formula; symmetry; system; theory; remark; result
monoclinic HfO2; P2_1/c, No. 14; substitutional F impurity at the O site neighboring a substitutional Ba impurity at the Hf site, lowest formation energy configuration for each q; DFT-HSE06; not checked against measurements; "lowest eigenvalue of the elastic dipole tensor in charge state -3, with the Fermi level at the VBM (positive for lattice expansion) 20.0 eV; middle principal elastic dipole moment at charge -3, Fermi level at VBM (sign convention: positive expands the crystal) 25.9 eV; maximum principal elastic dipole, charge -3, E_F − E_VBM = 0 (positive for expansion) 34.1 eV"
(0001) face of β-Si3N4 bearing 6.0 NH2 and 6.0 NH per 100 Å²; -; reaction N-H* + Zr(MeCp)2Me(OMe) → N-Zr(MeCp)2(OMe)* + CH4 (first ligand exchange), cell area 1.50 nm²; r2SCAN+rVV10; not checked against measurements; "adsorption energy E_ads of the reactant (negative = exothermic) -0.79 eV; net energy change from isolated reactants to isolated products -1.13 eV; overall reaction energy at the most favourable site found (isolated reactants → isolated products) -1.43 eV; E(adsorbed products before desorption) − E(separated reactants) -1.30 eV; desorption energy E_des of the gaseous product 0.18 eV"
amorphous In-Ga-Zn-O (In:Ga:Zn = 3:2:1); -; "O atom (neighbours In at 2.06 Å (which has 5 O), In at 2.09 Å (5 O), In at 2.10 Å (6 O); 2.58 Å from the defect) at an O vacancy holding one H (charge -1; as H on metal; the missing O was bonded to 3 In; nearest metals In at 1.9 Å, In at 2.0 Å, In at 2.4 Å, In at 3.0 Å and Ga at 3.5 Å)"; r2SCAN ΔSCF; "not checked against measurements; a learned potential made the glass; metals trap two of the electrons, and in HSE06 such forms are almost never as stable as charge +1; without the cell's charged background, about 0.2 eV higher per unit of positive charge"; O 1s XPS binding energy shift vs. the mean over O atoms in the defect-free film -0.76 eV
wurtzite GaN; P63mc; Mn on Ga's site next to a vacancy of N, charge -1, spin 2, about C1 symmetry, nucleus: Ga with 3 N at 1.95 to 1.98 Å, 2.83 Å from the atom with the most spin; DFT-HSE06; "may be spin-contaminated; the isotropic part lacks core polarization"; "⁶⁹Ga principal hyperfine coupling constant (smallest in magnitude) -64.4 MHz; ⁶⁹Ga principal hyperfine coupling constant (second largest in magnitude) -67.4 MHz; ⁶⁹Ga A-tensor eigenvalue of largest magnitude -75.4 MHz"
hydroxylated Al2O3(0001) of the α phase, with 15.3 bridging OH groups per nm²; -; reaction O-H* + SiMe4 → O-SiMe3* + CH4 (first ligand exchange), cell area 1.37 nm²; rev-vdW-DF2//r2SCAN+rVV10; r2SCAN+rVV10 missed its lab check on barriers; "energy barrier relative to the adsorbed reactants 2.29 eV; transition state energy E_TS referenced to the non-interacting reactants 1.89 eV; reverse barrier from the adsorbed products 1.70 eV; effective barrier with desorption included (largest climb from any state to a later one along the reaction path) 2.30 eV"
HfO2/SiO2/Si(001) structure with nitridation of the SiO2 layer; -; "Hf atom (bonded to 7 O at 2.04 to 2.37 Å; 5.3 Å into the amorphous HfO2 from the SiO2/HfO2 interface nearest the channel's lower face) in a stack"; r2SCAN ΔSCF on HSE06 geometries; "atoms' shifts narrowly missed their lab check; one small model of the interface; a final state kept from drawing electrons into an empty level; the frozen core made Hf's shifts 21% too large in test molecules"; Hf 4f XPS peak shift towards higher binding energy from the average position inside the amorphous HfO2 0.28 eV
TiTaN2; I41/amd; Si on Ta's site, an ordered alloy; PBEsol on r2SCAN geometries; not checked against measurements; heat of solution of silicon (references: bulk Si and bulk Ta) 2.05 eV
hydrogen interstitial near the heterointerface of an amorphous La2O3 film on amorphous SiO2; -; located 3.1 Å from interface 1 within a-La2O3, at q = +1 bonded to 1 La + 1 O, at q = -1 bonded to 3 La, E_F at the amorphous La2O3 VBM, vs molecular H2; HISS; "one site in one model; not checked against measurements"; "formation energy (q = +1) -3.60 eV; formation energy (q = -1) 4.09 eV"
gaseous Zn(NEt2); -; name: (diethylamido)zinc; G0W0@ωB97X-D3(BJ)//ωB97X-D3(BJ); not checked against measurements; "binding energy of occupied level 1 counted down from the HOMO, degenerate levels counted once 7.6 eV; binding energy of occupied level 2 counted down from the HOMO, degenerate levels counted once 7.7 eV; binding energy of occupied level 3 counted down from the HOMO, degenerate levels counted once 10.9 eV; binding energy of occupied level 4 counted down from the HOMO, degenerate levels counted once 11.5 eV; binding energy of occupied level 5 counted down from the HOMO, degenerate levels counted once 12.0 eV; binding energy of occupied level 6 counted down from the HOMO, degenerate levels counted once 12.2 eV"
CdTe:P (F-43m, N_P = 4.5×10²⁰ cm⁻³, 3.12% of Te sites); -; regular array of uncharged dopant atoms, r2SCAN+rVV10-optimized cell of the undoped host, spin-orbit effects omitted; LAK on r2SCAN geometries; not checked against measurements; Fermi energy below the valence band edge for jellium doping of the pure host to the same hole density 0.125 eV
wurtzite AlN; P63mc; interstitial Ti, charge +2, 2 unpaired electrons; DFT-HSE06; -; "shortest Ti–Al distance around Ti (×2) 2.34 Å; Ti–Al bond-stretching force constant (2 nearest Al neighbours) 10.3 eV/Å²; 3rd shortest Ti–Al interatomic distance 2.41 Å; k_stretch(Ti–Al) for the 3rd nearest Al 9.1 eV/Å²; d(Ti–N) for the 6th nearest N atom 2.45 Å; spring constant along the line from titanium to the 6th closest nitrogen atom -0.4 eV/Å²"
N2H4 adsorbed on Mo(321) with an I precoverage of 6.3 nm⁻²; -; supercell area of 1.11 nm²; optB88-vdW//rev-vdW-DF2; the same calculation in rev-vdW-DF2 missed its lab check on clean surfaces; "ΔE_ads (negative for stable adsorption) -1.47 eV; change in adsorbate binding energy from the clean surface (positive = weakened, negative = strengthened) 0.38 eV"